Relaxed structures from a DFT study of B on Si's site at the C core of the 90° Shockley partial in SiC (F-43m)

They can include metastable forms and reference structures, such as a clean host or a free molecule. Learned potentials proposed many of the starting structures, and made any amorphous part.

The defect in the dipole's cell (BC288Si287, net moment 1 μB), relaxed in r2SCAN:
576
Lattice="15.0888 -15.1411 0.0158 16.9147 15.1411 -0.0209 0 0 12.3218" pbc="T T T"
Si 17.456 -12.283 0.011
C 12.052 -10.423 0.011
Si 13.833 -9.784 0.01
C 8.443 -7.885 0.017
C 13.824 -7.886 0.007
Si 15.608 -7.256 0.006
C 15.646 -5.364 0.006
C 20.934 -5.379 0.007
Si 22.712 -4.778 0.025
Si 6.599 -4.702 0.011
Si 12.091 -4.719 0.003
Si 17.436 -4.733 0.004
C 22.777 -2.899 0.028
C 6.525 -2.806 0.006
C 12.192 -2.824 0.002
C 17.541 -2.844 0.001
Si 2.87 -2.2 0.01
Si 14.034 -2.199 0.003
C 2.624 -0.309 0.027
C 14.287 -0.314 0.004
Si 0.806 0.321 0.001
Si 6.046 0.367 0.023
C 27.263 2.134 0.014
C 16.274 2.213 -0.003
Si 18.079 2.844 -0.006
Si 29.036 2.813 -0.004
Si 12.824 2.904 -0.001
C 18.151 4.735 0
C 23.548 4.68 0.029
C 12.864 4.766 0.005
Si 25.352 5.323 0.005
Si 14.627 5.385 0.002
Si 19.949 5.354 0.004
C 9.341 7.245 -0.002
C 14.633 7.259 0.006
C 19.965 7.253 0.002
Si 11.106 7.864 0.021
Si 16.396 7.893 -0.001
Si 21.754 7.884 0.007
C 11.081 9.716 0.047
C 16.36 9.777 -0.004
C 21.73 9.788 -0.004
Si 12.811 10.403 0.025
Si 18.121 10.409 -0.007
C 18.028 12.299 -0.015
Si 14.418 12.902 0.009
C 27.781 -2.88 0.103
Si 10.922 0.504 0.125
Si 23.547 2.75 0.066
Si 24.572 -2.331 0.194
C 25.083 -0.516 0.616
Si 8.799 0.512 1.181
C 26.616 -0.625 1.324
C 13.055 -12.939 1.546
Si 14.811 -12.298 1.55
C 14.739 -10.408 1.549
C 20.034 -10.365 1.532
Si 16.505 -9.771 1.548
C 11.131 -7.89 1.547
C 16.493 -7.884 1.546
C 21.783 -7.876 1.539
Si 12.93 -7.258 1.548
Si 18.264 -7.248 1.544
C 12.967 -5.354 1.548
C 18.296 -5.368 1.544
C 7.55 -5.3 1.548
Si 9.366 -4.668 1.51
Si 14.774 -4.731 1.547
Si 20.075 -4.75 1.545
C 20.159 -2.867 1.539
C 14.879 -2.837 1.548
C 9.407 -2.734 1.454
Si 21.942 -2.272 1.549
Si 11.332 -2.158 1.528
Si 16.701 -2.204 1.539
C 22.179 -0.38 1.487
C 16.934 -0.317 1.526
Si 18.765 0.312 1.498
Si 30.168 0.305 1.511
C 3.262 2.23 1.534
C 13.642 2.222 1.54
C 18.958 2.2 1.528
C 8.447 2.319 1.469
Si 20.796 2.803 1.533
Si 4.981 2.91 1.516
Si 15.425 2.855 1.54
Si 10.201 2.953 1.528
C 15.492 4.74 1.542
C 20.845 4.709 1.542
C 26.244 4.661 1.539
C 10.218 4.797 1.539
Si 6.699 5.411 1.51
Si 11.989 5.389 1.545
Si 17.273 5.371 1.54
C 17.288 7.261 1.54
C 22.666 7.251 1.549
Si 13.744 7.887 1.547
Si 19.068 7.891 1.54
C 13.709 9.754 1.548
C 19.039 9.787 1.535
Si 15.453 10.401 1.536
Si 20.817 10.427 1.535
C 15.367 12.281 1.523
Si 17.097 12.928 1.522
C 16.893 14.821 1.517
Si 11.129 -9.812 1.552
Si 23.556 -7.277 1.55
Si 7.544 -7.238 1.559
C 23.56 -5.43 1.559
Si 25.319 -4.794 1.625
C 3.824 -2.815 1.555
B 26.935 -2.337 1.553
Si 5.606 -2.152 1.568
C 5.336 -0.262 1.611
C 11.736 -0.297 1.588
Si 3.472 0.346 1.562
Si 13.496 0.336 1.557
Si 26.27 2.713 1.554
Si 22.654 5.324 1.567
C 11.987 7.246 1.556
C 25.385 -2.955 1.713
C 24.384 2.104 1.655
Si 23.94 0.22 1.865
C 9.087 -0.278 2.912
Si 27.389 0.207 2.933
C 27.784 -2.861 3
Si 29.502 -2.228 3.043
Si 8.594 -2.114 3.028
C 29.282 -0.336 3.01
Si 21.35 0.267 3.015
Si 7.579 2.956 3.018
C 7.58 4.803 3.045
C 15.717 -12.927 3.089
Si 17.462 -12.284 3.092
C 12.049 -10.43 3.088
C 17.397 -10.401 3.087
Si 13.831 -9.788 3.087
Si 19.15 -9.756 3.082
C 8.442 -7.887 3.096
C 13.824 -7.889 3.086
C 19.135 -7.886 3.083
Si 15.609 -7.257 3.085
Si 20.901 -7.267 3.08
Si 10.237 -7.237 3.084
C 15.648 -5.366 3.085
C 20.911 -5.412 3.084
C 10.257 -5.305 3.072
Si 22.683 -4.837 3.088
Si 12.081 -4.708 3.087
Si 17.436 -4.734 3.083
Si 6.65 -4.646 3.093
C 22.703 -3.014 3.079
C 12.162 -2.805 3.096
C 17.539 -2.846 3.08
C 6.646 -2.673 3.092
Si 2.861 -2.202 3.088
Si 14.025 -2.193 3.09
Si 19.336 -2.223 3.076
C 2.628 -0.308 3.087
C 14.288 -0.308 3.108
C 19.549 -0.334 3.055
Si 0.818 0.322 3.07
Si 16.104 0.327 3.083
Si 10.865 0.355 3.097
C 27.24 2.139 3.059
C 11.013 2.24 3.062
C 16.281 2.214 3.077
C 21.657 2.157 3.096
C 5.826 2.348 3.068
Si 18.086 2.843 3.072
Si 29.024 2.803 3.058
Si 12.79 2.862 3.077
C 12.844 4.738 3.083
C 18.156 4.736 3.078
C 23.545 4.679 3.128
Si 25.353 5.32 3.086
Si 9.344 5.408 3.074
Si 14.617 5.371 3.081
Si 19.956 5.357 3.082
C 14.626 7.249 3.083
C 9.34 7.256 3.083
C 19.975 7.264 3.08
Si 11.109 7.86 3.1
Si 16.392 7.887 3.08
Si 21.77 7.901 3.085
C 11.091 9.702 3.129
C 16.357 9.772 3.075
C 21.761 9.828 3.075
Si 12.811 10.409 3.072
Si 18.118 10.406 3.072
C 18.023 12.296 3.063
Si 24.404 -2.348 3.235
Si 6 0.503 3.201
Si 23.535 2.75 3.185
C 23.853 -0.514 3.726
Si 8.116 0.517 4.268
C 22.313 -0.501 4.402
C 26.735 -0.383 4.548
C 13.038 -12.942 4.622
Si 14.804 -12.303 4.626
C 14.735 -10.411 4.629
C 20.031 -10.364 4.63
Si 11.149 -9.788 4.628
Si 16.502 -9.774 4.627
C 11.141 -7.876 4.623
C 16.49 -7.887 4.626
C 21.779 -7.878 4.622
Si 12.935 -7.252 4.625
Si 18.261 -7.253 4.623
Si 23.55 -7.277 4.637
Si 7.543 -7.239 4.637
C 12.972 -5.353 4.623
C 18.292 -5.375 4.624
C 23.546 -5.427 4.645
C 7.549 -5.304 4.633
Si 20.069 -4.764 4.621
Si 9.364 -4.671 4.625
Si 14.777 -4.731 4.624
C 20.148 -2.891 4.617
C 3.808 -2.831 4.623
C 14.885 -2.84 4.624
C 9.401 -2.736 4.623
Si 21.929 -2.329 4.602
Si 26.962 -2.277 4.584
Si 5.577 -2.155 4.628
Si 16.702 -2.204 4.62
C 16.934 -0.317 4.619
Si 3.419 0.34 4.641
Si 13.44 0.344 4.646
Si 18.745 0.315 4.601
Si 30.145 0.303 4.564
C 3.257 2.23 4.621
C 13.632 2.223 4.621
C 18.946 2.205 4.616
C 8.437 2.321 4.554
Si 20.776 2.818 4.62
Si 26.342 2.792 4.63
Si 4.978 2.913 4.622
Si 10.195 2.911 4.598
Si 15.423 2.852 4.617
C 15.49 4.738 4.621
C 20.838 4.72 4.627
C 26.28 4.705 4.62
C 10.214 4.77 4.61
Si 22.648 5.336 4.648
Si 6.699 5.406 4.596
Si 11.984 5.379 4.625
Si 17.273 5.368 4.619
C 11.985 7.239 4.637
C 17.287 7.257 4.619
C 22.663 7.257 4.63
Si 13.742 7.884 4.62
Si 19.067 7.886 4.619
C 13.706 9.757 4.615
C 19.035 9.781 4.613
Si 15.45 10.404 4.61
Si 20.812 10.418 4.614
C 15.351 12.289 4.587
Si 17.092 12.93 4.594
C 16.89 14.824 4.582
Si 25.305 -4.819 4.678
C 25.278 -2.973 4.739
Si 11.295 -2.159 4.652
C 5.181 -0.286 4.679
C 11.573 -0.271 4.693
C 24.557 2.139 4.741
Si 24.995 0.252 4.949
C 7.824 -0.287 5.981
Si 21.52 0.257 6.045
Si 19.347 -2.221 6.15
Si 8.32 -2.148 6.1
C 19.634 -0.338 6.101
C 29.363 -0.34 6.125
Si 27.566 0.255 6.076
C 21.69 2.157 6.137
C 5.874 2.256 6.146
Si 7.585 2.941 6.106
C 7.578 4.791 6.13
Si 9.344 5.393 6.149
C 18.024 12.3 6.142
Si 14.463 12.905 6.135
C 15.71 -12.928 6.169
Si 17.456 -12.284 6.172
C 12.055 -10.417 6.171
C 17.396 -10.398 6.168
Si 13.835 -9.781 6.17
Si 19.147 -9.741 6.163
C 8.443 -7.885 6.177
C 13.825 -7.884 6.168
C 19.139 -7.869 6.164
Si 15.609 -7.255 6.167
Si 20.909 -7.251 6.162
Si 10.241 -7.246 6.165
C 15.647 -5.363 6.166
C 20.93 -5.38 6.167
C 10.272 -5.33 6.153
Si 22.705 -4.783 6.182
Si 6.599 -4.702 6.172
Si 12.091 -4.719 6.163
Si 17.437 -4.733 6.163
C 22.758 -2.9 6.184
C 27.84 -2.913 6.155
C 6.524 -2.806 6.167
C 12.192 -2.824 6.163
C 17.543 -2.844 6.16
Si 2.868 -2.2 6.169
Si 14.035 -2.199 6.164
C 2.623 -0.31 6.188
C 14.287 -0.313 6.165
Si 0.806 0.321 6.16
Si 16.093 0.326 6.152
Si 6.045 0.367 6.183
C 16.274 2.213 6.159
C 27.269 2.154 6.166
C 11.065 2.345 6.154
Si 18.08 2.844 6.155
Si 23.547 2.752 6.225
Si 29.042 2.824 6.153
Si 12.824 2.904 6.16
C 18.151 4.735 6.161
C 23.549 4.681 6.189
C 12.863 4.766 6.165
Si 25.353 5.323 6.164
Si 14.627 5.386 6.161
Si 19.949 5.354 6.165
C 9.34 7.243 6.158
C 14.631 7.262 6.163
C 19.965 7.253 6.163
Si 11.105 7.859 6.179
Si 16.395 7.893 6.159
Si 21.754 7.884 6.168
C 11.08 9.716 6.207
C 16.358 9.778 6.153
C 21.73 9.788 6.157
Si 12.825 10.364 6.159
Si 18.12 10.41 6.152
Si 24.532 -2.324 6.325
Si 10.922 0.504 6.286
C 25.058 -0.5 6.766
Si 8.8 0.511 7.342
C 26.592 -0.493 7.478
C 9.407 -2.734 7.615
C 22.173 -0.382 7.649
C 8.447 2.319 7.63
C 13.054 -12.937 7.707
Si 14.812 -12.297 7.711
C 14.739 -10.407 7.709
C 20.032 -10.367 7.693
Si 11.131 -9.809 7.713
Si 16.505 -9.771 7.708
C 11.131 -7.888 7.708
C 16.493 -7.885 7.707
C 21.777 -7.881 7.7
Si 12.931 -7.257 7.709
Si 23.548 -7.289 7.711
Si 7.545 -7.238 7.72
Si 18.263 -7.249 7.705
C 12.967 -5.353 7.709
C 18.294 -5.369 7.705
C 23.543 -5.445 7.72
C 7.55 -5.301 7.708
Si 20.071 -4.752 7.706
Si 9.366 -4.669 7.671
Si 14.775 -4.731 7.707
C 20.153 -2.868 7.7
C 3.82 -2.815 7.716
C 14.88 -2.837 7.709
Si 21.932 -2.272 7.714
Si 26.967 -2.33 7.715
Si 5.604 -2.153 7.729
Si 11.333 -2.158 7.689
Si 16.702 -2.204 7.7
C 11.737 -0.297 7.749
C 16.934 -0.317 7.686
Si 3.472 0.345 7.723
Si 13.496 0.336 7.718
Si 18.765 0.311 7.658
Si 30.17 0.308 7.671
C 3.261 2.229 7.694
C 13.642 2.223 7.701
C 18.958 2.2 7.688
Si 26.271 2.72 7.713
Si 20.796 2.803 7.694
Si 4.98 2.908 7.677
Si 15.424 2.856 7.7
Si 10.201 2.952 7.689
C 15.491 4.742 7.702
C 20.845 4.709 7.703
C 26.245 4.663 7.7
C 10.218 4.796 7.7
Si 22.655 5.324 7.728
Si 6.697 5.407 7.67
Si 11.989 5.387 7.705
Si 17.272 5.372 7.701
C 11.987 7.245 7.717
C 17.286 7.262 7.701
C 22.667 7.25 7.71
Si 13.745 7.882 7.707
Si 19.067 7.891 7.701
C 13.709 9.754 7.708
C 19.037 9.788 7.696
Si 15.457 10.399 7.696
Si 20.816 10.427 7.696
C 15.366 12.283 7.684
Si 17.102 12.928 7.683
C 16.892 14.821 7.677
Si 25.295 -4.834 7.785
C 5.335 -0.262 7.772
C 24.385 2.106 7.818
C 25.264 -2.994 7.874
Si 23.925 0.228 8.032
C 9.087 -0.278 9.073
Si 27.4 0.256 9.129
C 12.051 -10.425 9.25
C 17.396 -10.402 9.248
Si 13.833 -9.785 9.249
Si 19.149 -9.758 9.243
C 13.825 -7.888 9.248
C 19.133 -7.888 9.244
Si 15.609 -7.257 9.247
Si 20.898 -7.27 9.242
Si 10.237 -7.237 9.246
C 15.648 -5.366 9.246
C 20.906 -5.415 9.246
C 10.257 -5.305 9.234
Si 12.082 -4.708 9.248
Si 17.436 -4.735 9.245
C 22.68 -3.018 9.25
C 17.539 -2.847 9.242
Si 19.334 -2.223 9.239
Si 8.594 -2.114 9.189
C 2.627 -0.309 9.248
C 19.546 -0.335 9.217
C 29.281 -0.337 9.171
Si 0.818 0.322 9.232
Si 16.104 0.326 9.244
Si 21.345 0.266 9.18
C 11.013 2.24 9.223
C 16.281 2.214 9.238
C 27.244 2.159 9.227
C 5.825 2.347 9.229
Si 18.086 2.843 9.233
Si 29.031 2.813 9.223
Si 12.79 2.862 9.238
Si 7.579 2.954 9.179
C 12.844 4.738 9.245
C 18.156 4.736 9.238
C 7.58 4.802 9.206
Si 25.353 5.319 9.249
Si 9.343 5.406 9.236
Si 14.616 5.372 9.244
Si 19.955 5.357 9.243
C 9.338 7.253 9.244
C 14.624 7.252 9.248
C 19.975 7.264 9.24
Si 16.391 7.888 9.242
Si 21.769 7.901 9.246
C 16.354 9.774 9.239
C 21.761 9.828 9.236
Si 18.117 10.407 9.235
C 18.019 12.297 9.228
Si 14.458 12.914 9.223
C 15.716 -12.927 9.25
Si 17.461 -12.284 9.253
C 8.443 -7.888 9.258
Si 22.675 -4.842 9.254
Si 6.65 -4.646 9.254
C 27.843 -2.9 9.274
C 12.163 -2.805 9.257
C 6.645 -2.673 9.252
Si 2.859 -2.202 9.251
Si 14.025 -2.193 9.251
C 14.288 -0.308 9.269
Si 10.865 0.355 9.258
C 21.657 2.156 9.257
Si 23.536 2.751 9.349
C 23.546 4.678 9.29
Si 11.108 7.853 9.263
C 11.09 9.7 9.29
Si 12.825 10.366 9.26
Si 24.365 -2.348 9.431
Si 6 0.503 9.361
C 23.849 -0.512 9.894
Si 8.116 0.517 10.429
C 22.308 -0.501 10.566
C 26.737 -0.387 10.71
Si 30.145 0.303 10.736
C 8.437 2.321 10.715
C 16.889 14.824 10.744
C 13.038 -12.942 10.784
Si 14.804 -12.303 10.789
C 14.735 -10.411 10.79
C 20.031 -10.364 10.791
Si 11.148 -9.789 10.792
Si 16.502 -9.774 10.789
C 11.14 -7.877 10.785
C 16.49 -7.887 10.788
C 21.779 -7.879 10.783
Si 12.935 -7.252 10.787
Si 18.261 -7.253 10.785
Si 23.549 -7.278 10.8
Si 7.543 -7.239 10.798
C 12.972 -5.353 10.784
C 18.291 -5.375 10.786
C 23.546 -5.428 10.805
C 7.549 -5.304 10.794
Si 20.068 -4.764 10.786
Si 25.305 -4.822 10.848
Si 9.364 -4.671 10.786
Si 14.777 -4.731 10.786
C 20.145 -2.891 10.784
C 3.808 -2.831 10.784
C 14.885 -2.84 10.785
C 9.401 -2.736 10.784
Si 21.924 -2.329 10.779
Si 26.963 -2.28 10.837
Si 5.577 -2.155 10.789
Si 11.295 -2.159 10.813
Si 16.702 -2.204 10.782
C 5.182 -0.286 10.84
C 16.934 -0.317 10.781
Si 3.419 0.34 10.803
Si 13.44 0.344 10.807
Si 18.744 0.316 10.763
C 3.257 2.23 10.781
C 13.632 2.223 10.782
C 18.946 2.205 10.777
Si 20.776 2.818 10.782
Si 26.34 2.79 10.805
Si 4.978 2.913 10.783
Si 10.195 2.911 10.759
Si 15.423 2.852 10.778
C 15.49 4.738 10.782
C 20.838 4.72 10.787
C 26.28 4.703 10.785
C 10.214 4.77 10.771
Si 22.648 5.336 10.81
Si 6.699 5.406 10.757
Si 11.984 5.379 10.787
Si 17.273 5.368 10.779
C 11.985 7.239 10.8
C 17.287 7.257 10.78
C 22.663 7.257 10.791
Si 13.742 7.884 10.793
Si 19.067 7.886 10.78
C 13.706 9.756 10.799
C 19.035 9.781 10.774
Si 15.45 10.404 10.781
Si 20.812 10.418 10.775
C 15.351 12.289 10.776
Si 17.092 12.93 10.769
C 25.278 -2.977 10.899
C 11.573 -0.271 10.854
C 24.557 2.135 10.905
Si 24.999 0.243 11.129
C 7.824 -0.287 12.142
Si 21.52 0.259 12.209
C 15.711 -12.927 12.331
C 17.397 -10.397 12.329
Si 19.148 -9.74 12.325
C 19.14 -7.868 12.325
Si 10.241 -7.247 12.326
Si 20.911 -7.249 12.324
C 10.272 -5.33 12.314
Si 19.345 -2.22 12.314
Si 8.32 -2.148 12.261
C 19.634 -0.337 12.263
C 29.364 -0.341 12.289
Si 27.556 0.215 12.271
Si 16.093 0.326 12.313
C 21.689 2.158 12.298
C 5.874 2.257 12.307
C 11.065 2.345 12.315
Si 7.585 2.942 12.267
C 7.579 4.792 12.291
Si 9.345 5.396 12.31
